We ran OFR2 on Ti3Ru4Ni2Al3 (P-3m1) (P-3m1 order with 33% unlike pairs) (remark: doubtful: it includes the strain energy of another functional's geometry) and found that its energy relative to the P-3m1 order with 67% unlike pairs is -5.453 meV/atom.